ωB97X-D3(BJ) predicts that gaseous Rh(iPr-amd)(C2H4)⁻ (doublet, anion of: (N,N'-diisopropylacetamidinato)(ethylene)rhodium) has a shortest Rh-N distance (center to ligand) of 2.218 Å, a longest Rh-N distance (center to ligand) of 2.226 Å, a Rh-C distance (center to ligand) of 2.055 Å, a C2H4-Rh-N angle of 150 degrees and a N-Rh-N angle of 59 degrees.